Simulation summary

Within B3LYP, wurtzite CdO is found to have a calculated band gap of 1.46 eV. Experimentally, CdO (rocksalt, Fm-3m) has a band gap of 0.84 eV (300 K, indirect). zinc-blende BeO ((111) biaxial strain, ε = -1.6%) was studied in PBE (remark: without LO-TO splitting), where its highest zone-center phonon equals 736 cm-1. Experimentally, unstrained BeO (bromellite, P63mc) has a highest zone-centre phonon of 1097 cm⁻¹ (Raman). Within PET-MAD-S 1.6 (machine-learned potential), Al₂Nb₃Ti₃C₄ [P3m1] (-2% [112̄0] uniaxial strain) is found to have an energy relative to the unstrained cell of 5.386 meV/atom and a uniaxial stress, positive in tension of -6.729 GPa. Within PBEsol, hexagonal close-packed Ti is found to have a density of states within about 0.2 eV of the Fermi level of 1.066 states/eV per atom and a mean Fermi velocity of 2.748 10⁵ m/s.